r²SCAN ΔSCF on r²SCAN+rVV10 geometries gives a C atom (bonded to 3 H and N; one of 8 alike) of intact adsorbed Zr(NMe2)4 on a-HfO₂ with OH coverage of 6.7 nm⁻² (surface concentration Γ = 0.84 nm⁻²) (remark: its lab check passed, but had no case like this; one small patch, and a learned potential made the glass; at best metastable, as a reacted form is lower; a bond of the surface opens) a C 1s binding energy (referenced to the vacuum level of the adsorbate-free surface, calibrated to one measured line) of 290.34 eV.
r²SCAN predicts that an O atom (bonded to 3 In and 1 Zn; 3.58 Å from the defect) at interstitial H (charge +1; as a hydroxyl; nearest metals In at 2.5 Å, In at 2.6 Å, In at 2.7 Å, In at 2.9 Å and In at 3.1 Å) in amorphous indium gallium zinc oxide with an atomic ratio of In:Ga:Zn = 10:1:1 (remark: not checked against measurements; a learned potential made the glass; includes a lasting rearrangement of the glass; without the cell's charged background, about 0.2 eV higher per unit of positive charge; with the core hole its sign may differ) has an initial-state O 1s core-level binding energy shift relative to the O average in the defect-free film of 0.32 eV and a change in the atom's initial-state O 1s binding energy on introducing the defect of 0.34 eV.
HISS predicts that an O vacancy near the interface of amorphous Al2O3 on amorphous InGaZnO4 (5.1 Å into the amorphous Al2O3 from interface 2, at a site bonded to 3 Al) (remark: one site in one model; shallow levels aren't counted; includes a wider rearrangement of the stack; a lower structure may be missing) has a q for E_VBM ≤ EF ≤ E_CBM in a-InGaZnO₄ of 2 e.
r²SCAN+rVV10//rev-vdW-DF2 predicts that the step in which adsorbed CH₂C(O)O and adsorbed O react to give adsorbed CHC(O)O and adsorbed OH on Mo(321) (remark: not checked against measurements) has a reaction energy relative to isolated adsorbed species, without coadsorbate interactions of 0.36 eV.
RPBE//rev-vdW-DF2 gives the reaction SiClF2* → SiClF* + F* on Si-terminated tetragonal MoSi2(112) (remark: the saddle has no imaginary mode on a rigid slab) an activation energy from the adsorbed reactant of 0.67 eV.
PBEsol ΔSCF on r²SCAN+rVV10 geometries predicts that a C atom (in C6H19GaN3; bonded to 3 H and N; C-N 1.48 Å; one of 2 alike) of reacted Ga(NMe2)3 (turned into C6H19GaN3 (with H from the slab, on O)) on (101) face of alpha-cristobalite SiO₂ carrying 4.9 hydroxyls per square nanometre as single silanols (surface concentration Γ = 0.61 nm⁻²) (remark: its lab check passed, but had no case like this; other products may be lower) has a C 1s binding energy (referenced to the vacuum level of the adsorbate-free surface, calibrated to one measured line) of 291.80 eV.
HSE06-D3(BJ)//r²SCAN+rVV10 predicts that the reaction Cl* + H* → HCl(g) (recombinative desorption) at the two atoms of one dimer (Si-Cl and Si-H) on otherwise clean Si(001)-2×1, strained by +3.0% in its plane (2.51 nm² cell) (remark: not checked against measurements; a bare dimer is flat rather than buckled in some state; on this stretched face a flat dimer may be lower) has a net reaction energy to the desorbed, separated products of 2.92 eV.
r²SCAN gives an In atom (bonded to 5 O; 3.81 Å from the defect) at interstitial H (charge +1; as a hydroxyl; nearest metals Zn at 2.4 Å, Zn at 2.6 Å, In at 2.7 Å, Ga at 3.0 Å and In at 3.0 Å) in amorphous InGaZnO4 (cooled at 270 K/ps) (remark: such values missed their lab check, which had only other elements; a learned potential made the glass; includes a lasting rearrangement of the glass) a C_Q(¹¹⁵In) of 328 MHz and a ηQ of 0.26.
PW6B95-D3(BJ)//ωB97X-D3(BJ) gives the gas-phase protolysis Rh(EtCp)(CO)2 + HI → RhI(CO)2 + EtCpH (EtCpH: 1-ethylcyclopentadiene) (remark: the same calculation in ωB97M-V missed its lab check on activation energies; the saddle lies below the separated products) a ΔH‡(298 K) relative to separated reactants on the singlet surface of 66.6 kJ mol⁻¹.
rev-vdW-DF2 gives CH₃CHCH₂* dissociation to CH₃CHCH* + H* on the TiN(100) surface exposing both N and Ti (remark: this method missed its lab check) an activation energy from the adsorbed reactant of 1.46 eV and an ETS relative to the gas-phase reactant of 0.93 eV.
PBEsol ΔSCF on r²SCAN+rVV10 geometries predicts that a surface Al atom (bonded to F and 3 O, and to Cl of the adsorbate; 1.6 Å below the adsorbate-free surface's top heavy atom) beside intact adsorbed AlMe2Cl on amorphous Al2O3 with 7.2 F per nm² (coverage 0.90 per nm²) (remark: its lab check passed, but had no case like this; one small patch, and a learned potential made the glass; the surface is metastable, as it has a lower form; its calibration, in a metal, may not carry over; a bond of the surface opens) has an Al 2p3/2 binding energy (referenced to the vacuum level of the adsorbate-free surface, calibrated to one measured line) of 81.44 eV.
RPBE on r²SCAN geometries gives Zn substituting for Os at the I2 intrinsic stacking fault on (0001) in Os in P6₃/mmc (remark: not checked against measurements; the reference site may not be converged) a segregation energy at the site closest to the fault plane (negative = bound) of -0.558 eV.
rev-vdW-DF2 predicts that atomic F adsorbed on Si/Ti-terminated C54-TiSi2(131) (axes a < b < c) has a ΔZPVE on adsorption of 0.05 eV, a Bader net charge Q_ads of -0.65 e, a work function shift on adsorption at 1 adsorbate per 1.11 nm² of 0.50 eV and a highest harmonic wavenumber of the adsorbate of 565 cm-1.
rev-vdW-DF2 predicts that Ge in place of one Ru atom 4.4 Å below the Ru(10-11) surface (remark: this method missed its lab check on pure metals) has a substitution energy E_sub (Ge on the Ru site, elemental solid reference states) of 0.28 eV.
LAK on r²SCAN geometries gives Ta-doped β-Ga₂O₃ (C2/m, 2.5% of Ga sites substituted, 9.5×10²⁰ cm⁻³) (periodically repeated neutral dopants, site with 6 O neighbors, r2SCAN lattice constants of the pristine host, no SOC) (remark: not checked against measurements) a Fermi level referenced to the CBM in the charged, jellium-compensated undoped cell with as many conduction electrons of 1.026 eV.
LAK on r²SCAN geometries predicts that a Zn atom (bonded to 4 O at 1.90 to 2.15 Å) in amorphous In-Zn oxide (In:Zn = 1:2) (defect-free, quenched sample 2) (remark: such values missed their lab check; a learned potential made the glass) has an electric quadrupole interaction constant C_Q(⁶⁷Zn) of 26.2 MHz.
GGA-PBEsol predicts that monoclinic HfO₂ of space group P21/c doped with Gd (12.5% of cation sites) and Ti (6.25% of cation sites), compensated by vacancies on 3.12% of O sites (fully relaxed Hf₂₆Gd₄Ti₂O₆₂ supercell, one special quasi-random structure) has an orientationally averaged static dielectric constant, clamped cell of 19.4, a minimum principal value of the static relative permittivity tensor at fixed strain of 15.7, an intermediate principal static dielectric constant at constant strain of 20.0 and a largest principal static dielectric constant at fixed strain of 22.6.
ωB97M-V//ωB97X-D3(BJ) gives the gas-phase electron-impact dissociative ionization e + SiOBr → SiO⁺ + Br + 2e (remark: not checked against measurements) a thermochemical onset at 0 K of 12.54 eV.
transition-state theory on r²SCAN+rVV10 (no better than guessing on published processes) predicts that the initial uptake of tricarbonyl(trimethylenemethane)ruthenium after the inhibitor (dimethylamino)trimethylsilane (100 Pa; a layer with a one-molecule gap in each cell wherever it stays) on Ru(0001) (clean) vs. a-HfO₂ (6.7 OH nm⁻²) (precursor supplied at 10 Pa) (remark: this method missed its lab check on sticking probabilities; first steps on ideal surfaces, not a film's selectivity; one patch of a glass that a learned potential made; this approach missed its lab check on selectivity; uptake on HfO2 is rough; uptake on Ru(0001) may be too high) has a log10 of the uptake rate ratio of Ru(0001) to HfO₂ at 150 °C of 18.3 and a log10 of the uptake rate ratio of Ru(0001) to HfO₂ at 250 °C of 15.7.
r²SCAN predicts that K hopping between interstitial positions in 4H-CSi (path: the lowest for long-range travel within one plane, charge +1) (remark: depends on the cell's size; not checked against measurements) has a barrier height for migration of 1.78 eV, a pressure derivative of the migration barrier, dE_m/dP of 0.5 Å³, a biaxial strain sensitivity of the activation energy for migration, (001) plane, tension positive of 110 meV/%, a minimum strain derivative of the migration barrier over orientations, uniaxial stress along [100] (tensile strain positive) of 36 meV/% and a max. dE_m/dε over orientations (uniaxial stress ∥ [100], tensile ε > 0) of 48 meV/%.
rev-vdW-DF2 predicts that the reaction 6 Al(C2H5)3(g) + 1/2 [ScI3]2(g) → Al3Sc(s) + 3 Al(C2H5)2I(g) + 12 C2H4(g) + 6 H2(g) (remark: this method missed its lab check, putting depositions too far uphill) has a reaction energy without zero-point or thermal corrections of 10.35 eV, a free energy change of the reaction at 200 °C, 1 bar of each gas of -0.22 eV, a free energy change of the reaction at 300 °C, 1 bar of each gas of -2.07 eV and a free energy change of the reaction at 400 °C, 1 bar of each gas of -3.91 eV.
r²SCAN gives O on Si's site at the stacking fault on (0001) in TaSi2 in P6222 (with a shift of 1/6[2-1-10]) (remark: not checked against measurements; a lower structure may be missing) a segregation energy at the site closest to the fault plane (negative = bound) of 0.066 eV, an E_seg at the most stable site near the fault, negative for binding of -0.268 eV and a change in fault energy per 1% of sites, estimated for a dilute random solid solution of -3.1 mJ/m².
r²SCAN on HSE06 geometries gives a missing Ti atom (v_{Ti}) in rutile O₂Ti (0 charge state, S = 1, near-C1 symmetry) (remark: the state is in doubt) a N↑ − N↓ summed over all O atoms of 1.99 electrons and a N↑ − N↓ summed over all Ti atoms of 0.01 electrons.
GGA-PBEsol gives t-HfO₂:Gd (P42/nmc) with 12.5% Gd on the cation sublattice and 3.12% charge-compensating V_O on the O sublattice (Hf₂₈Gd₄O₆₂ SQS supercell, one configuration, matched to the polar phase's (111) plane at -2% biaxial strain, own lowest-energy orientation) (remark: not checked against measurements; the tetragonal cell is distorted, and is tetragonal only on average) an orientationally averaged ε∞ of 5.06.